DFT results

[r²SCAN+rVV10] NiPtTe2 in P3m1, No. 156: CIELAB lightness L* = 79, CIELAB a* (+ red, − green) = -6, b* = 23, C*ab = 24
[r²SCAN+rVV10] ordered Mg0.5Cd0.5Se in R3m, No. 160: bulk modulus B0 = 52 GPa